We ran DFT (PBEsol) on the (0001) facet of Fe2Co2Ge (R-3m) (12.4 Å thick) and found that its E_surf is 2.58 J/m2. When the (11-20) facet of AgCuF6 (R-3) (13.1 Å thick) is calculated with hybrid DFT (HSE06) (remark: doubtful: it includes the strain energy of another functional's geometry), the E_surf is 0.55 J/m2. We ran PET-OMat-S (machine-learned potential) on the (010) surface of AuSn3Sb (P21/c) (8.9 Å film) and found that its E_surf is 0.30 J/m2. When the (110) facet of MgSc2Pd3 (P4/mmm) (9.3 Å thick) is calculated with r²SCAN+rVV10, the E_surf is 1.45 J/m2. We ran DFT (r2SCAN) on the (110) surface of BaSrAl2 (Cmcm) (8.8 Å film) and found that its E_surf is 0.66 J/m2. We ran DFT (PBEsol) on the (110) facet of Mg4IrCu (P4/mmm) (9.1 Å thick) and found that its E_surf is 1.30 J/m2. When the (11-20) facet of BaAg2 (P6/mmm) (7.2 Å thick) is calculated with hybrid DFT (HSE06) (remark: doubtful: it includes the strain energy of another functional's geometry), the E_surf is 0.57 J/m2. When the (110) surface of NiO2F (C2221) (11.9 Å film) is calculated with MS-PBEl (remark: doubtful: it includes the strain energy of another functional's geometry), the E_surf is -0.26 J/m2. We ran hybrid DFT (HSE06) on the (001) facet of Nb4CrN5 (I4/m) (8.6 Å thick) (remark: doubtful: it includes the strain energy of another functional's geometry) and found that its E_surf is 1.36 J/m2. We ran PET-OMat-S (machine-learned potential) on the (110) facet of Zr8C3N2 (C2/m) (5.6 Å thick) and found that its E_surf is 1.69 J/m2. When the (010) surface of PuNiC2 (Amm2) (9.0 Å film) is calculated with rVV10 (remark: doubtful: it includes the strain energy of another functional's geometry), the E_surf is 2.14 J/m2. When the (110) surface of Mg3AuZn2 (P4/mmm) (4.7 Å film) is calculated with hybrid DFT (HSE06) (remark: doubtful: it includes the strain energy of another functional's geometry), the E_surf is 0.73 J/m2. We ran DFT (PBEsol) on the (101) facet of BaAl2Si2 (I4/mmm) (16.0 Å thick) and found that its E_surf is 0.81 J/m2. When the (010) facet of Ag3GaAl2 (Pmmn) (17.5 Å thick) is calculated with hybrid DFT (HSE06) (remark: doubtful: it includes the strain energy of another functional's geometry), the E_surf is 0.94 J/m2. When the (10-10) facet of NiAs-type aluminum phosphide (P63/mmc) (9.3 Å thick) is calculated with hybrid DFT (HSE06) (remark: doubtful: it includes the strain energy of another functional's geometry), the E_surf is 1.17 J/m2. We ran DFT (r2SCAN) on the (100) facet of YMnNiGe2 (I-4m2) (4.0 Å thick) and found that its E_surf is 1.41 J/m2. When the (100) facet of Sr3Au2In7 (C2/m) (15.0 Å thick) is calculated with PET-MAD-S 1.6 (machine-learned potential), the E_surf is 0.64 J/m2. We ran HISS on the (11-20) facet of NaBC (P63/mmc) (5.6 Å thick) (remark: doubtful: it includes the strain energy of another functional's geometry) and found that its E_surf is 1.54 J/m2. We ran r²SCAN+SOC on the (110) facet of Mo5Ag (C2/m) (7.7 Å thick) and found that its E_surf is 2.71 J/m2. When the (110) facet of TaMo3 (Fm-3m) (13.4 Å thick) is calculated with r²SCAN+SOC (remark: doubtful: it includes the strain energy of another functional's geometry), the E_surf is 3.03 J/m2. When the (001) facet of Mn3P (Cmcm) (8.6 Å thick) is calculated with r²SCAN+rVV10 (remark: not the ground state; doubtful: it includes the strain energy of another functional's geometry), the E_surf is 1.52 J/m2. When the (110) facet of CaY2Au2CuIn3 (Amm2) (7.1 Å thick) is calculated with SOGGA (remark: doubtful: it includes the strain energy of another functional's geometry), the E_surf is 1.28 J/m2. When the (11-20) facet of Ba2BiI (R-3m) (12.6 Å thick) is calculated with DFT (r2SCAN), the E_surf is 0.50 J/m2. When the (11-20) facet of ZrTiNi2Ge2 (R3m) (8.1 Å thick) is calculated with DFT (PBEsol), the E_surf is 2.35 J/m2. We ran hybrid DFT (HSE06) on the (100) facet of In3Al2P4As (C2) (13.6 Å thick) (remark: doubtful: it includes the strain energy of another functional's geometry) and found that its E_surf is 1.49 J/m2. We ran r²SCAN+SOC on the (110) facet of ordered W0.25Mo0.75 (Fm-3m) (6.7 Å thick) (remark: doubtful: it includes the strain energy of another functional's geometry) and found that its E_surf is 3.26 J/m2. We ran hybrid DFT (HSE06) on the (10-10) facet of Ti5In (P-62m) (8.7 Å thick) (remark: doubtful: it includes the strain energy of another functional's geometry) and found that its E_surf is 2.31 J/m2. We ran r²SCAN+SOC on the (100) facet of LuAgTe2 (P-421m) (6.9 Å thick) (remark: doubtful: it includes the strain energy of another functional's geometry) and found that its E_surf is 0.39 J/m2. We ran PET-MAD-S 1.6+D3(BJ) (machine-learned potential) on the (11-20) facet of KO3Br (R3m) (5.9 Å thick) and found that its E_surf is 0.28 J/m2. When the (001) facet of NiNbO4 (C2/m) (6.1 Å thick) is calculated with hybrid DFT (HSE06) (remark: doubtful: it includes the strain energy of another functional's geometry), the E_surf is 0.22 J/m2. When the (110) facet of Mg4La2PtAg (Amm2) (5.8 Å thick) is calculated with vdW-DF2 (remark: doubtful: it includes the strain energy of another functional's geometry), the E_surf is 0.99 J/m2. We ran DFT (r2SCAN) on the (100) surface of RuCo2Cu (I-4m2) (7.0 Å film) and found that its E_surf is 2.33 J/m2.